r2SCAN with spin–orbit coupling predicts that triclinic InBrCl2 (space group No. 2) has a valence-band spin splitting of 0.00 meV, a spin-splitting parameter α of the valence band of 0.00 eV Å, a spin-orbit-induced spin splitting in the conduction band of 0.00 meV and a spin-splitting strength α in the conduction band of 0.00 eV Å.

r2SCAN with spin–orbit coupling predicts that monoclinic CaMg2F6 (calcium magnesium fluoride) (space group No. 12) has a valence-band spin splitting of 0.00 meV, a spin-splitting parameter α of the valence band of 0.00 eV Å, a spin-orbit-induced spin splitting in the conduction band of 0.00 meV and a spin-splitting strength α in the conduction band of 0.00 eV Å.

r2SCAN with spin–orbit coupling predicts that monoclinic C6H11N3 (space group No. 15) has a valence-band spin splitting of 0.00 meV, a spin-splitting parameter α of the valence band of 0.00 eV Å, a spin-orbit-induced spin splitting in the conduction band of 0.00 meV and a spin-splitting strength α in the conduction band of 0.00 eV Å.

r2SCAN with spin–orbit coupling gives Pb2CdS3 (space group Imm2) a valence-band spin splitting of 1 meV, a spin-orbit-induced spin splitting in the conduction band of 0.00 meV and a spin-splitting strength α in the conduction band of 0.12 eV Å.

r2SCAN with spin–orbit coupling predicts that orthorhombic In3O2F5 (space group No. 62) has a valence-band spin splitting of 0.00 meV, a spin-splitting parameter α of the valence band of 0.00 eV Å, a spin-orbit-induced spin splitting in the conduction band of 0.00 meV and a spin-splitting strength α in the conduction band of 0.00 eV Å.

r2SCAN with spin–orbit coupling gives CsInBrCl (space group R3m) a valence-band spin splitting of 62 meV and a spin-orbit-induced spin splitting in the conduction band of 0.00 meV.

r2SCAN with spin–orbit coupling predicts that orthorhombic Cs8Sb2Se (space group No. 71) has a valence-band spin splitting of 0.00 meV, a spin-splitting parameter α of the valence band of 0.00 eV Å, a spin-orbit-induced spin splitting in the conduction band of 0.00 meV and a spin-splitting strength α in the conduction band of 0.00 eV Å.

r2SCAN with spin–orbit coupling predicts that GeIr2Se5 (space group P2/m) has a valence-band spin splitting of 0.00 meV, a spin-splitting parameter α of the valence band of 0.00 eV Å, a spin-orbit-induced spin splitting in the conduction band of 0.00 meV and a spin-splitting strength α in the conduction band of 0.00 eV Å.

r2SCAN with spin–orbit coupling predicts that monoclinic CsThReN4 (cesium thorium rhenium nitride) (space group No. 11) has a valence-band spin splitting of 0.00 meV, a spin-splitting parameter α of the valence band of 0.00 eV Å, a spin-orbit-induced spin splitting in the conduction band of 0.00 meV and a spin-splitting strength α in the conduction band of 0.00 eV Å.

r2SCAN with spin–orbit coupling predicts that monoclinic BiAuS2 (bismuth gold sulfide) (space group No. 8) has a valence-band spin splitting of 40 meV, a spin-splitting parameter α of the valence band of 0.36 eV Å and a spin-orbit-induced spin splitting in the conduction band of 690 meV.

r2SCAN with spin–orbit coupling predicts that tetragonal ScHfTaO6 (scandium hafnium tantalum oxide) (space group No. 102) has a valence-band spin splitting of 0.00 meV and a spin-orbit-induced spin splitting in the conduction band of 14 meV.

r2SCAN with spin–orbit coupling gives CsK2AgO2 (space group I4/mmm) a valence-band spin splitting of 0.00 meV, a spin-splitting parameter α of the valence band of 0.00 eV Å, a spin-orbit-induced spin splitting in the conduction band of 0.00 meV and a spin-splitting strength α in the conduction band of 0.00 eV Å.

r2SCAN with spin–orbit coupling predicts that triclinic C9H3BCl4F2N2 (space group No. 2) has a valence-band spin splitting of 0.00 meV, a spin-splitting parameter α of the valence band of 0.00 eV Å, a spin-orbit-induced spin splitting in the conduction band of 0.00 meV and a spin-splitting strength α in the conduction band of 0.00 eV Å.

r2SCAN with spin–orbit coupling gives trigonal KHgScCl6 (potassium mercury scandium chloride) (space group No. 163) a valence-band spin splitting of 0.00 meV, a spin-splitting parameter α of the valence band of 0.00 eV Å, a spin-orbit-induced spin splitting in the conduction band of 0.00 meV and a spin-splitting strength α in the conduction band of 0.00 eV Å.

r2SCAN with spin–orbit coupling gives cubic MgNa6Br6Cl2 (space group No. 225) a valence-band spin splitting of 0.00 meV, a spin-splitting parameter α of the valence band of 0.00 eV Å, a spin-orbit-induced spin splitting in the conduction band of 0.00 meV and a spin-splitting strength α in the conduction band of 0.00 eV Å.

r2SCAN with spin–orbit coupling predicts that aramayoite (BiAg3Sb2S6) has a valence-band spin splitting of 0.00 meV, a spin-splitting parameter α of the valence band of 0.00 eV Å, a spin-orbit-induced spin splitting in the conduction band of 0.00 meV and a spin-splitting strength α in the conduction band of 0.00 eV Å.